Compound & System & Functional & Remark & d_C-H [Å] & Height relative to the topmost heavy atom of the surface before adsorption [Å] \\
\hline
amorphous SiO$_{2}$ with a surface fluorine density of 4.1 nm⁻² & C atom (in C3H6O; bonded to 3 H and C; C-C 1.52 Å) of reacted acetone (inserted into a surface Si-O bond), adsorbed at an areal density of 0.69/nm² & r2SCAN+rVV10 & one small patch, and a learned potential made the glass; the surface is metastable, as it has a lower form; other products may be lower & 1.09 & -0.3 \\